First-principles data

## mercury cadmium sulfide (Hg₄CdS₅) in P3m1, #156, Hᵢ center
r²SCAN+rVV10, against HSE06's band edges results
formation energy of H_i⁺ at the VBM: 0.21 eV

## BeCN₂ in Cmc2₁, #36, Hᵢ center
r²SCAN+rVV10, against HSE06's band edges results
formation energy of H_i⁺ at the VBM: -0.40 eV